1. Ge₃O₆Sn [R3], at 1.5 GPa: rVV10 (remark: without LO-TO splitting) maximum zone-center phonon frequency (no LO-TO splitting) 608 cm-1
2. In₂N₄ScY [C2/m]: r²SCAN (remark: without LO-TO splitting) maximum zone-center phonon frequency (no LO-TO splitting) 595 cm-1
3. S₅SeSnZr₂ [P3m1], at 1 GPa: r2SCAN+D3(BJ) (remark: without LO-TO splitting) maximum zone-center phonon frequency (no LO-TO splitting) 359 cm-1
4. Al₂S₃ [C2/m], -3% biaxial strain in the (001) plane, other dimensions held: rVV10 (remark: without LO-TO splitting) maximum zone-center phonon frequency (no LO-TO splitting) 548 cm-1